crystal & space group & case & experiment & functional & remark & result \\
\hline
In$_3$GaAs$_4$ & P2/m & at 3 GPa & - & DFT (PBEsol) & - & lowest optical phonon at the zone centre (negative if imaginary) 24.54 cm⁻¹ \\
Cd3Hg2S4Te & Imm2 & +1.5% biaxial strain in the (100) plane & - & PET-MAD-S 1.6 (machine-learned potential) & - & lowest optical phonon at the zone centre (negative if imaginary) 21.09 cm⁻¹ \\
Ga4AsPSb2 & I-4 & +1.5% uniaxial strain along [100] & - & HSE06 hybrid DFT & - & lowest optical phonon at the zone centre (negative if imaginary) 72.16 cm⁻¹ \\
Sr4Zn & I4/mmm & - & - & DFT (PBEsol) & - & lowest optical phonon at the zone centre (negative if imaginary) 41.95 cm⁻¹ \\
Sr$_4$SbBiO & I4mm & constrained to the Ba$_4$SbBiO lattice & - & HSE06 hybrid DFT & - & lowest optical phonon at the zone centre (negative if imaginary) 42.17 cm⁻¹ \\
Mg2Cd3S2Se3 & R3m & - & - & DFT (PBEsol) & - & lowest optical phonon at the zone centre (negative if imaginary) 25.54 cm⁻¹ \\
ZrNa$_2$Br$_6$ & Fm-3m & - & - & PET-OMat-S (machine-learned potential) & - & lowest optical phonon at the zone centre (negative if imaginary) -77.10 cm⁻¹ \\
SnCuAsTe & R3m & - & - & r2SCAN meta-GGA & - & lowest optical phonon at the zone centre (negative if imaginary) 41.17 cm⁻¹ \\
BSi2P & I-42d & at 6 GPa & - & r2SCAN meta-GGA & - & lowest optical phonon at the zone centre (negative if imaginary) 212.1 cm⁻¹ \\
HgZn4Se4Te & Imm2 & - & - & PET-OMAD-S (machine-learned potential) & - & lowest optical phonon at the zone centre (negative if imaginary) 27.54 cm⁻¹ \\
GaPS2Se2 & C2 & - & - & r2SCAN+D3(BJ) & - & lowest optical phonon at the zone centre (negative if imaginary) 63.88 cm⁻¹; mean electronic relative permittivity 5.973; long-wavelength refractive index (mean over directions) 2.444 \\
SrCaSb4 & P-1 & - & - & DFT (PBEsol) & - & lowest optical phonon at the zone centre (negative if imaginary) 39.78 cm⁻¹ \\
ZnSnSbBi & R3m & - & - & r2SCAN meta-GGA & metallic, and in good metals electrons carry most of the heat; the lattice part leaves out scattering by electrons, so may be too high & lowest optical phonon at the zone centre (negative if imaginary) 30.79 cm⁻¹; mean lattice thermal conductivity at 300 K 7.056 W/(m K); lattice thermal conductivity across the c axis at 300 K 7.891 W/(m K); lattice thermal conductivity along the c axis at 300 K 5.387 W/(m K); mean lattice thermal conductivity at 300 K with a single isotope of each element 7.136 W/(m K) \\
Al$_2$In$_2$NAs$_3$ & P3m1 & - & - & r2SCAN meta-GGA & - & lowest optical phonon at the zone centre (negative if imaginary) 45.10 cm⁻¹ \\
Al$_3$P$_2$As & I-4m2 & under biaxial strain of +1% in the (110) plane & - & DFT (PBEsol) & - & lowest optical phonon at the zone centre (negative if imaginary) 102.0 cm⁻¹; mean lattice thermal conductivity at 300 K 41.12 W/(m K); lattice thermal conductivity across the c axis at 300 K 46.60 W/(m K); mean lattice thermal conductivity at 300 K with a single isotope of each element 41.12 W/(m K) \\
CsClF$_6$ & R-3 & - & - & r2SCAN+D3(BJ)-ATM & - & lowest optical phonon at the zone centre (negative if imaginary) 72.74 cm⁻¹; mean electronic relative permittivity 2.454; long-wavelength refractive index (mean over directions) 1.567; birefringence (extraordinary less ordinary index) 0.015 \\
Cs$_3$SbTe$_3$ & R3m & - & - & DFT (PBEsol) & - & lowest optical phonon at the zone centre (negative if imaginary) 30.24 cm⁻¹ \\
TaRbSCl$_4$ & C2 & - & - & HSE06+D3 & - & lowest optical phonon at the zone centre (negative if imaginary) 41.01 cm⁻¹ \\
HgCu$_2$BrCl$_2$I & P1 & under biaxial strain of -0.8% in the (001) plane & - & r2SCAN meta-GGA & - & lowest optical phonon at the zone centre (negative if imaginary) 27.19 cm⁻¹ \\
NbTi$_3$N$_4$ & I4/mmm & - & - & DFT (PBEsol) & - & lowest optical phonon at the zone centre (negative if imaginary) 201.6 cm⁻¹ \\
Au$_2$MgBa & R-3m & - & - & AM05 & - & lowest optical phonon at the zone centre (negative if imaginary) 71.13 cm⁻¹ \\
Al$_3$InAs$_4$ & P3m1 & - & - & DFT (PBEsol) & - & lowest optical phonon at the zone centre (negative if imaginary) 41.35 cm⁻¹ \\
YLu2F3Br6 & C2/m & -0.5% uniaxial strain along [001] & - & rVV10 & - & lowest optical phonon at the zone centre (negative if imaginary) 40.52 cm⁻¹ \\
Fe2P-type Pd$_2$Ge & - & under biaxial strain of +3% in the (0001) plane & - & DFT (PBEsol) & - & lowest optical phonon at the zone centre (negative if imaginary) 65.85 cm⁻¹ \\
calcium tungstate & I4$_1$/a & strained +2.25% in shear between [001] and [110] & unstrained CaWO4 (scheelite, I41/a): electronic permittivity 3.65 (in the basal plane); unstrained CaWO4 (tetragonal, I41/a): refractive index 1.9263 (at 589 nm, 302 K) & DFT (PBEsol) & - & lowest optical phonon at the zone centre (negative if imaginary) 76.19 cm⁻¹; mean electronic relative permittivity 3.931; long-wavelength refractive index (mean over directions) 1.983 \\
Sn$_2$SiC & P3m1 & +2% uniaxial strain parallel to [0001] & - & PET-OMat-S (machine-learned potential) & - & lowest optical phonon at the zone centre (negative if imaginary) 57.71 cm⁻¹ \\
Pt$_3$V$_2$ & I4/mmm & - & - & DFT (PBEsol) & - & lowest optical phonon at the zone centre (negative if imaginary) 72.94 cm⁻¹ \\
AlNi$_4$PdP & P4/mmm & - & - & DFT (PBEsol) & - & lowest optical phonon at the zone centre (negative if imaginary) 136.0 cm⁻¹; resistivity from phonons at 300 K (in the basal plane) 14.84 μΩ cm; resistivity from phonons at 300 K (along c) 8.690 μΩ cm; electron-phonon coupling constant λ 0.100; electrons' mean free path at 300 K 24.95 nm \\
HgZn5S4Te2 & R3 & +4.5% shear strain between [11-20] and [0001] & - & PET-OMAD-S (machine-learned potential) & - & lowest optical phonon at the zone centre (negative if imaginary) 41.23 cm⁻¹ \\
Cu$_2$Sc$_3$ & I4/mmm & at 4 GPa & - & r2SCAN meta-GGA & - & lowest optical phonon at the zone centre (negative if imaginary) 121.8 cm⁻¹ \\
Pd$_2$YBaP$_2$ & P-3m1 & - & - & PET-OMat-S (machine-learned potential) & - & lowest optical phonon at the zone centre (negative if imaginary) 71.03 cm⁻¹ \\
LaHBrI & R3m & - & - & r2SCAN+D3(BJ) & - & lowest optical phonon at the zone centre (negative if imaginary) 81.17 cm⁻¹ \\